First-principles data

Q: What does HSE06 give for a Si vacancy near the interface of HfO2/SiO2 on Si0.5Ge0.5(001) strained to Si (7.4 Å into the Si0.5Ge0.5 from interface 1, the upper (001) face of Si0.5Ge0.5 against SiO2, at a site bonded to 4 Si) (remark: one site in one model; a metastable level; a nearby site is lower; a lower state of another sort isn't counted; not converged with the cell's size; this method missed its lab check)?
A: The transition level above valence band of Si0.5Ge0.5 (0/-1) is 0.12 eV, the transition level below conduction band of Si0.5Ge0.5 (0/-1) is 0.62 eV, the transition level above valence band of amorphous SiO2 (0/-1) is 4.63 eV, the transition level below conduction band of amorphous SiO2 (0/-1) is 2.84 eV, the transition level above valence band of amorphous HfO2 (0/-1) is 3.85 eV and the transition level below conduction band of amorphous HfO2 (0/-1) is 1.70 eV.

Task: estimate the r²SCAN result for 2 H at a regular Si–Si bond near the interface of SiO2 on Si0.5Ge0.5(001) held at the Si lattice constant by strain (1.6 Å into the Si0.5Ge0.5 from interface 1) (remark: one site in one model; one charge is only metastable; the passivant doesn't stay bonded at the defect; the defect moves or rebonds away from this site; includes a wider rearrangement of the stack; its rebonding leaves an atom further out short of a bond; its depth differs with its charge; the same calculation in HSE06 missed its lab check).
Answer: transition level above valence band of Si0.5Ge0.5 (+1/0) -2.14 eV